Computed values

Within r2SCAN+rVV10, CoCp(CO)2 adsorbed on bare rutile SnO2(110) (molecular adsorption, coverage 0.78 nm⁻²) is found to have a shortest Co(adsorbate)-Sn(surface) bond length of 2.68 Å, a shortest C(adsorbate)-O(surface) bond length of 1.42 Å, a maximum adsorption-induced Co–C bond length change of 0.224 Å, a maximum adsorption-induced C–O bond length change of 0.040 Å and a largest C-C bond length change, adsorbed minus free molecule of 0.018 Å.